Formula	Space group	System	Functional	Remark	E_surf [J/m^2]
Sr2Pt4Si3	I-4m2	(100) surface, 8.3 Å film	r2SCAN+D3(BJ)-ATM	doubtful: it includes the strain energy of another functional's geometry	1.32
Na₂CrF₄	P2₁/c	(010) surface, 4.7 Å slab	SCAN+rVV10	doubtful: it includes the strain energy of another functional's geometry	0.40